wurtzite gallium nitride, defect pair of In on the Ga site and Fe on the Ga site (InGa–FeGa), charge +1, spin 2, about Cs symmetry, nucleus: Ga with 4 N at 1.93 to 1.96 Å, 3.24 Å from the atom with the most spin, mean of 2 alike by PBEsol on HSE06 geometries → ⁶⁹Ga quadrupole coupling constant 11.3 MHz, Voronoi spin population of the atom 0.017 electrons
monoclinic gallium(III) oxide, Sr on the Ga site (SrGa), charge 0, spin 1/2, on the Ga site with 6 O at a mean 2.00 Å, about C1 symmetry, nucleus: Ga with 6 O at 1.93 to 2.08 Å, 3.25 Å from the atom with the most spin by HSE06 (remark: a lower, rearranged state exists) → ⁶⁹Ga quadrupole coupling constant 9.44 MHz, η_EFG 0.39, Voronoi spin population of the atom -0.003 electrons, Ns↑ − Ns↓ in the atom's PAW sphere -0.002 electrons, site-projected net spin of p character (PAW sphere) -0.002 electrons